{"compound": "gas-phase reaction MoO2Br2 + SiH3NHSiH3 → MoO2(N(SiH3)2)Br + HBr", "system": "second reactant: a molecular model of an imide bridge; surface modeled: silicon nitride", "method": "ωB97X-D3(BJ)", "reacting Mo-Br bond length in reactant 1 [Å]": 2.38, "MBO(Mo–Br) for the reacting bond in the first reactant": 1.03, "Hirshfeld charge of Mo in the first reactant [e]": 0.83, "length of the reacting H–N bond in the second reactant [Å]": 1.01, "Mayer bond order in reactant 2 of the H–N bond involved in the reaction": 0.91}
{"compound": "insertion reaction MoO2Br2 + SiH2 → MoO2(SiH2Br)Br in the gas phase", "method": "ωB97X-D3(BJ)", "remark": "a species has a lower, rearranged form", "internuclear distance R(Mo-Br) of the ruptured bond in the reaction product [Å]": 3.65, "product Mayer bond order for the broken molybdenum–bromine bond": 0.07, "d(Mo–Si) of the new bond in the product [Å]": 2.54, "Mayer bond order of the new Mo-Si bond in the product": 0.91, "d(Si–Br) of the new bond in the product [Å]": 2.22, "Mayer bond order of the new Si-Br bond in the product": 1.12}